Calculated properties

Crystal & Space group & Case & Method & Remark & Result \\
\hline
tetragonal barium metatitanate & P4mm & W_i defect & r²SCAN & the perfect host is probably unstable at 0 K; the spin is unsure; a lower state may be missing; the guest may have taken a host atom's site & unpaired electron number in the q = +6 state 0.0; unpaired electron number in the q = +4 state 2; unpaired electron number in the q = +3 state 1 \\
gas-phase dissociative electron attachment e⁻ + SnHEt3 → SnHEt2⁻ + C2H5 & - & - & B2GP-PLYP-D3(BJ)//ωB97X-D3(BJ) & not checked against measurements & thermodynamic energy threshold E_thr at 0 K 1.08 eV \\
N-doped amorphous In-Ga-O (one N_O, In:Ga = 1:1) & - & at an O site originally bonded to Ga at 1.82 Å, In at 2.03 Å, Ga at 2.11 Å & DD-PBE0 & a learned potential made the glass; not checked against measurements, and a related check on crystals missed; a single hole may be bound too weakly; one site in one model; includes a lasting rearrangement of the glass & (1+/0) thermodynamic transition level below the conduction band edge 0.95 eV; (0/1-) thermodynamic transition level below the conduction band edge 1.37 eV; (1+/0) thermodynamic transition level above the valence band edge 2.76 eV; (0/1-) thermodynamic transition level above the valence band edge 2.34 eV \\
a-InGaZnO4 (cooling rate 3 K/ps) & - & O atom (bonded to 1 In, 1 Ga and 1 Zn; 2.54 Å from the defect) at interstitial H (charge -1; as H on metal; nearest metals Zn at 1.7 Å, In at 1.8 Å, In at 2.8 Å, Ga at 3.3 Å and Zn at 3.5 Å) & r²SCAN & such values missed their lab check; a learned potential made the glass; usually not the lowest form at this charge & nuclear quadrupole coupling constant C_Q of ¹⁷O 5.55 MHz; electric-field-gradient (EFG) asymmetry η 0.30 \\
wurtzite Ga0.75Sc0.25N containing 4.17 at.% boron relative to total cations & - & relaxed lattice parameters and positions (zero stress), one Ga34Sc12B2N48 SQS, no configurational averaging & r²SCAN+rVV10 & - & calculated density 5.322 g/cm³; effective polar phonon frequency normal to the c axis 547 cm⁻¹; effective polar optical phonon frequency parallel to the c axis 476 cm⁻¹ \\
dangling bond of a carbon antisite (top-layer silicon site, bonded to three carbon atoms) near the polar-face 4H-SiC–SiO2 interface of model 4 & - & 0.9 Å into the 4H-SiC from interface 1, the Si face, (0001), of 4H-SiC against SiO2, total charge 0, reaction: C• + H2O → C-OH + H & RPBE & one path at one site in one model; not checked against measurements & Ea,fwd 2.25 eV; energy of the transition state relative to the final state 0.61 eV; energy difference between final and initial states, E_f − Ei 1.64 eV \\
SiC (carborundum) & F-43m & 90° partial dislocation of Shockley type, Burgers vector 1/6⟨112⟩, line along ⟨110⟩, glide plane (111), core structure: glide set, with the single-period reconstruction, dipole array with cores 15 Å apart & r²SCAN & not checked against measurements & dislocation core energy per unit length (core radius rc = b), average of the C and Si cores 0.637 eV/Å; average line energy of the C- and Si-terminated dislocation cores, sum of core, elastic strain and fault terms 1.420 eV/Å; Kb²/4π 0.378 eV/Å; ΔV/L, averaged over the C and Si cores 0.4 Å³/Å \\
monoclinic HfO2 & P21/c & La on Hf's site next to a vacancy of O, on the O site with 3 Hf neighbours at a mean 2.08 Å, net spin 1 μB at charge 0 and 0 μB at charge -1 & HISS & such values missed their lab check & lattice relaxation energy in charge state 0, starting from the relaxed structure of charge state -1 1.02 eV; Huang–Rhys factor S for relaxation in charge state 0 from the geometry of charge state -1 29; ħω_eff, charge state q = 0, along the 0/-1 configuration coordinate 28 meV; lattice relaxation energy in charge state -1, starting from the relaxed structure of charge state 0 0.97 eV; Huang–Rhys factor S for relaxation in charge state -1 from the geometry of charge state 0 29; ħω_eff, charge state q = -1, along the 0/-1 configuration coordinate 27 meV \\
N on O's site in amorphous In-Ga-Zn oxide (In:Ga:Zn = 1:3:2) & - & at an O site originally bonded to Ga at 1.82 Å, Zn at 1.99 Å, Zn at 2.00 Å, Zn at 2.02 Å & HISS & a learned potential made the glass; not checked against measurements, and a related check on crystals missed; one site in one model & reaction energy for filling the oxygen vacancy with ½N2 (charge state 0 → -1, Fermi level at the CBM, negative if favorable) -0.50 eV; reaction energy for filling the oxygen vacancy with ½N2 (charge state +2 → -1, Fermi level at the CBM, negative if favorable) -1.61 eV \\
gaseous Ni(acac)Cl & - & acac: acetylacetonate & PW6B95-D3(BJ)//ωB97X-D3(BJ) & the singlet is spin-contaminated, so the true gap may be twice this & ΔEST (singlet minus triplet) 33.9 kJ mol⁻¹ \\
Mo5Si3 (pentamolybdenum trisilicide) & I4/mcm & (110) facet, outer planes as cut: Mo2/Si/Mo2/Si2 at depths of 0.0/0.9/1.0/2.1 Å, axes: 9.7 × 9.7 × 4.9 Å & RPBE//rev-vdW-DF2 & not checked against measurements & vacuum work function 4.22 eV \\
gas-phase dissociative ionization e⁻ + SiMe3(OiPr) → SiMe2(OiPr)⁺ + CH3 + 2 e⁻ & - & - & B2GP-PLYP-D3(BJ)//ωB97X-D3(BJ) & not checked against measurements & thermodynamic energy threshold E_thr at 0 K 9.65 eV \\
H transfer from adsorbed CH3NH to the Ni/Si-terminated NiSi(010) surface (unit cell with b < a < c) to give CH2NH* and H* & - & - & r²SCAN+rVV10//rev-vdW-DF2 & not checked against measurements & reaction energy E_rxn, non-interacting separate adsorbates -0.55 eV \\
otherwise hydrogen-terminated Ge(111) surface & - & reaction Cl* + H* → HCl(g) (recombinative desorption) at two neighbouring top atoms (Ge-Cl and Ge-H), 1.25 nm² supercell & RPBE//r²SCAN+rVV10 & not checked against measurements & net reaction energy to the desorbed, separated products 1.65 eV \\
near-interface N dangling bond back-bonded to two Si for Si3N4 on polar GaN faces & - & 2.7 Å into the amorphous Si3N4 from interface 1, the Ga face, (0001), of GaN against Si3N4, total charge 0, reaction: N-H + H′2 → N-H′ + HH′ & r²SCAN+rVV10 & one path at one site in one model; the bonds that change differ from those named; more than one step, with one saddle converged; not checked against measurements & transition-state energy ETS referenced to the isolated neutral passivated dangling bond and H2(g) 1.99 eV \\
gaseous Re(OH)4⁻ & - & triplet, anion of: tetrahydroxorhenium & PBE0-D3(BJ)//ωB97X-D3(BJ) & the singlet is spin-contaminated, so the true gap is probably about twice this; a ground state's spin is unsure & ΔE(triplet → singlet) excluding zero-point energy 0.26 eV \\
amorphous In-Ga-Zn oxide (In:Ga:Zn = 10:1:1) & - & O atom (neighbours In at 2.08 Å (which has 6 O), In at 2.12 Å (5 O), In at 2.17 Å (5 O)), defect-free, quenched sample 4 & LAK ΔSCF on r²SCAN geometries & not checked against measurements; a learned potential made the glass & O 1s chemical shift in binding energy, referenced to the average of all O sites in the defect-free film -0.51 eV \\
α-cristobalite SiO2(101) slab terminated with OCH3 at 4.9 groups/nm² & - & reaction SiMe3(NMe2) → SiMe3* + NMe2* (opening one of the surface's Si-O bonds; SiMe3(NMe2) = (dimethylamino)trimethylsilane), surface cell area 1.63 nm² & r²SCAN+rVV10 & this method missed its lab check on barriers; a lower path may exist; a lower, reacted state exists & Ea from the adsorbed state 3.05 eV \\
gaseous SbH2(NEtMe) & - & name: (ethylmethylamido)dihydridoantimony & B2GP-PLYP-D3(BJ)//ωB97X-D3(BJ) & not checked against measurements; the ion is at best metastable & IE_ad 7.48 eV; adiabatic electron affinity EA_ad -0.29 eV; VDE of the anion 0.91 eV \\
Na + I system (two neutral atoms in free space) & - & lowest-energy spin-unrestricted solution found & scalar-relativistic r²SCAN & - & ⟨S²⟩ value at R = 1.8 Å 0.00; ⟨S²⟩ value at R = 2 Å 0.00; ⟨S²⟩ value at R = 2.2 Å 0.00 \\
2L MoS2 (3R, AbA/BcB) & - & vertical pressure Pz = 0.5 GPa, site labels in bottom-up order, uppercase anions & optB86b-vdW & not checked against measurements; sensitive to the choice of valence shells & interlayer distance between facing atomic planes 2.974 Å \\
Zr-substituted R3m InGaZnO4 (Ga-site fraction 4%, dopant density 4.9×10²⁰ cm⁻³) & - & Ga and Zn on separate crystal planes, periodically arranged neutral dopants, cell fixed to the undoped r2SCAN one, spin-orbit interaction omitted & r²SCAN & the same calculation in HSE06 missed its lab check & calculated Eg(doped) − Eg(undoped), taken between host-like band edges 0.036 eV \\
second transition state in the aqueous cleavage of the Si-Si bond of Si(SiH3)2(OH)-SiH3 (a cluster model of silicon) by HF2⁻ & - & 6 further explicit waters, etchant at 1 mol/L, associative path; at this point: Si-Si breaks and H transfer & ωB97M-V/SMD//B3LYP-D4 & - & Si-Si Wiberg bond order (bond to the leaving group) 0.05; central Si atomic charge (IAO) 1.09 e; IAO charge q(Si) of the leaving atom -0.25 e \\
anatase TiO2 with 1 Pb for Ti and 1 O vacancy in 12 formula units & - & lowest arrangement found, stress-free, space group P1, the ideal anatase cell's axes a ≤ b & LDA & not checked against measurements; the anatase cell is partly reconstructed & a-axis lattice constant 3.445 Å; b lattice parameter 3.693 Å; cell parameter along the c axis 10.759 Å; unit-cell volume per formula unit (V/Z) 34.18 Å3; largest deviation of α, β or γ from 90° 2.8 ° \\